Calculations on a N-for-C substitution in orthorhombic MgB12C2 with r2SCAN with HSE06 band edges yield a ZPL for capture of a valence-band hole (initial charge state 0) of 1.66 eV, a reorganization energy for hole capture by the q = 0 defect of 0.50 eV, a mean energy of the phonons coupled to hole capture by a centre of charge 0 of 50 meV, a lower bound on the Huang–Rhys factor S for hole capture in charge state 0 of 9.9, a classical barrier ΔEb for non-radiative hole capture in the 0 charge state of 0.68 eV and a peak emission energy Eem for hole capture at charge 0 (if radiative) of 1.17 eV. With r2SCAN+rVV10, we obtain for the (1 0 3) surface of BiMnBaF (space group P4/nmm) (terminated by Ba over MnBiF, from the bulk band edges) a VBM depth below vacuum of 3.45 eV. With DFT (r2SCAN), we obtain for a random solid solution of GexZr1−xO2 (x = 0.976) (space group P4_2/mnm) a ΔH_mix of 10.2 meV per atom, an Ω (regular solution model) of 1.313 eV per shared site, a calculated density of 6.19 g cm⁻³ and a relative volume deviation from Vegard's law of 0.1 %. With r2SCAN with HSE06 band edges, we obtain for Si vacancy in 3C-SiC (space group F-43m) (remark: further charges may be stable) a number of unpaired electrons in the +2 charge state of 0.00 and a number of unpaired electrons in the +1 charge state of 1. Calculations on dilute-limit Bi incorporation in bcc W with DFT (r2SCAN) (remark: it replaces W) yield a ΔH_sol (elemental solute reference) of 3.93 eV, an enthalpy of solution at saturation of 3.93 eV, a change in volume on solute incorporation of 6.3 Å³ per solute atom and a vacancy–solute binding energy at the most strongly binding neighbor site of 1.37 eV. Calculations on a single Al ↔ Sb site swap in wurtzite AlSb (space group P6_3mc) (charge: 0) with r2SCAN+rVV10 yield an energy cost of swapping two nearby atoms of 2.67 eV. With r2SCAN+rVV10 with HSE06 band edges, we obtain for antisite Ge on the Sb sublattice in GeSb2Te4 (space group R3m) (Wyckoff position 3a at (0, 0, 0.57), chemical potentials most favourable to the defect) (remark: Its formation energy is below zero at every Fermi level, so either the crystal takes up this defect in bulk, or a competing phase that would limit it isn't listed) a defect formation energy E^f for a mid-gap Fermi level of -0.36 eV. With DFT (r2SCAN), we obtain for a neutral Ba vacancy in BaBAsO5 (space group P3_121) (Ba-rich regime) a defect formation energy of 11.44 eV. With r2SCAN on a learned potential's paths, we obtain for Mo migration by the vacancy mechanism in Mo (space group Im-3m) (path: the easiest) an Em of 1.38 eV. With hybrid DFT (HSE06), we obtain for a random solid solution of Lu2Ru1.5Sn0.5O7 (space group Fd-3m) a theoretical band gap Eg of 1.86 eV. Calculations on the (1 0 1) surface of Ga5CoSm (space group P4/mmm) (terminated by a half-occupied layer of Sm over Ga) with DFT (r2SCAN) yield a WF of 3.46 eV. Calculations on the (0 0 1) surface of Ru2BaGe2 (space group Fddd) (terminated by a half-occupied layer of Ru over BaGe2) with DFT (r2SCAN) yield a surface energy σ of 1.73 J/m². With r2SCAN with HSE06 band edges, we obtain for a F-for-O substitution in YNa2KSi6O15 (space group Imma) (16j site at (0.19, 0.09, 0.08), most favorable growth conditions for the defect) a charge-state +1 formation energy (EF at the VB maximum) of -3.21 eV, a charge-state 0 formation energy (EF at the VB maximum) of 2.56 eV and a charge-state -1 formation energy (EF at the VB maximum) of 7.32 eV. Calculations on the F-vacancy pair (F_O–V_O) in alpha-quartz SiO2 (space group P3_221) with hybrid DFT (HSE06) (remark: shallow levels aren't counted) yield a lowest stable charge state q_min of -1 e. With HSE06 on a learned potential's paths, we obtain for Ba migration by the interstitial mechanism in BaHfSi3O9 (space group P-6c2) (charge: 2, path: the easiest) an Em of 2.69 eV. Calculations on P on C's site next to Sn on C's site in C (space group Fd-3m) with DFT (r2SCAN) yield a minimum energy found with respect to the nearest pair for charge +1 and defect–defect distance 2.52 Å of -2.84 eV, a minimum energy found with respect to the nearest pair for charge +1 and defect–defect distance 2.95 Å of -2.78 eV and a minimum energy found with respect to the nearest pair for charge +1 and defect–defect distance 3.56 Å of -2.60 eV. With DFT (r2SCAN), we obtain for the (0 1 0) surface of CaN6 (space group Fddd) (terminated by 2 N over CaN2, from the bulk band edges) a conduction band minimum below the vacuum level of 2.50 eV. Calculations on Cl on Se's site in BaAsSe3 (space group P21/c) (site 4e at 0.13 0.19 0.95) with DD-RSH-CAM (remark: further charges may be stable) yield a (−/+) charge transition level above the VBM of 1.44 eV and a (−/+) charge transition level below the CBM of 1.42 eV. With DFT (r2SCAN), we obtain for the (0001) surface of Ga3Pt2 (space group P-3m1) (terminated by Ga over Pt) an isotropic part of the surface stress tensor (positive for tension) of 3.0 N/m. With r2SCAN+U, we obtain for the (0 0 1) surface of FeBa2O3F (space group P4/nmm) (terminated by F over Ba) an isotropic part of the surface stress tensor (positive for tension) of 0.6 N/m. With hybrid DFT (HSE06), we obtain for the Al-Ga pair (Al_Ga–Ga_i) in alpha-GaN (remark: the host may rearrange around Al_Ga–Ga_i(+1)) a binding energy for Al_Ga[0] + Ga_i[+] ⇌ (Al_Ga–Ga_i)[+] (positive = bound) of 0.06 eV. With r2SCAN+rVV10 with HSE06 band edges, we obtain for a F-for-Te substitution in Mg4TeSe2S (space group P-4m2) (under the most favorable growth conditions for the defect) a defect formation energy E^f for a mid-gap Fermi level of 0.97 eV. With r2SCAN+rVV10, we obtain for the (1 2 1) surface of SnSrBa2O (space group Imma) (terminated by Ba (out of BaSr) over Sr (out of BaSr) and Ba2Sn2O2) a surface energy σ of 0.86 J/m². Calculations on the (1 0 0) surface of CaLi2GeO4 (space group I-42m) (terminated by 2 O over Li2CaGe) with DFT (r2SCAN) yield a surface energy σ of 1.14 J/m².